First-principles data

Q: What does HISS give for Cu on Ga's site with added H near the interface of amorphous Al2O3 on amorphous InGaZnO4 (1.9 Å into the amorphous InGaZnO4 from interface 1) (remark: one site in one model; a metastable level in HSE06; includes a wider rearrangement of the stack; involves a charge at which the stack's own anions bond to each other; its depth differs with its charge; not checked against measurements)?
A: The transition level above valence band of amorphous InGaZnO4 (+3/+2) is 1.33 eV.

Q: What does r2SCAN give for a Ga vacancy near the a-SiO2/a-InGaZnO4 heterojunction (depth in a-InGaZnO4 = 2.6 Å, relative to interface 1) (remark: one site in one model; one charge is only metastable; the glass itself may hold the carrier; the defect moves or rebonds away from this site; includes a wider rearrangement of the stack; an unsure charge correction; the same calculation in HSE06 missed its lab check)?
A: The transition level above valence band of amorphous InGaZnO4 (+3/+2) is -0.11 eV.

Q: What does r2SCAN give for near-interfacial O_i defect in an a-HfO2/a-InGaZnO4 stack (in a-HfO2, 0.0 Å from interface 1, bonded to 2 O when q = +2 and to 1 Ga + 1 Hf + 1 Zn when q = -2) (remark: one site in one model; one charge is only metastable; the glass itself may hold the carrier; its depth differs with its charge; the same calculation in HSE06 missed its lab check)?
A: The transition level above valence band of amorphous InGaZnO4 (+2/+1) is -0.10 eV.